Simulation summary

Calculations on ZrCp(NMe2)3 adsorbed on amorphous InGaZnO4 with 6.9 OH per nm² (undissociated, 0.86 molecules/nm²) with r²SCAN+rVV10 (remark: one small patch, and a learned potential made the glass; the surface is metastable, as it has a lower form; at best metastable, as a reacted form is lower in r2SCAN+rVV10) yield a shortest N-Ga bond length between adsorbate and surface of 2.07 Å, a shortest Zr-O bond length between adsorbate and surface of 2.12 Å, a d_min(H···N) for O-H···N hydrogen bonds donated by the surface of 2.10 Å, a largest Zr-N bond length change upon adsorption of 0.289 Å, a largest Zr-C bond length change upon adsorption of 0.054 Å and a largest C-N bond length change upon adsorption of 0.027 Å.
Calculations on the etch step (*O)SiF3 + HBr(g) → *OH + SiBrF3(g) (HBr breaking the last Si-O back bond; once the site has reacted with 2 HF) on a-SiO2 (4.1 OH/nm²) (surface Si with pre-reaction bonds to F of 1.56, 1.57 and 1.57 Å and to O of 1.60 Å, of which the 1.60 Å one breaks, lateral cell area 1.45 nm²) with HSE06-D3(BJ)//r²SCAN+rVV10 (remark: one patch of a glass that a learned potential made; one site of one small amorphous model; the surface is metastable, as it has a lower form) yield an E_LUMO − E_vac of the slab (after the step, any gaseous product desorbed) of -1.58 eV.
With rev-vdW-DF2, we obtain for ring cleavage of surface-bound cyclo[C(CHC)CHCHCHCH] to give the open-chain species CHCHCHCHCCHC* on Ru(10-11) (remark: not checked against measurements) a reaction energy E_rxn, non-interacting separate adsorbates of 0.11 eV.
Calculations on As_O in monoclinic hafnium oxide (at the O site with 3 Hf neighbors (average distance 2.08 Å), spin moment 0 μB in the +7 charge state and 1 μB in the +6 charge state) with HISS (remark: it has rearranged away from the named sites; one charge is never the lowest (negative U); an unsure charge correction; the carrier changes its orbital on the way; one vibration describes it poorly; the host also self-traps holes; such barriers missed their lab check, and real ones can be far lower) yield a classical hole capture barrier at charge +6 from the configuration coordinate diagram of 0.01 eV and a Marcus barrier for hole capture in charge state +6 of 0.01 eV.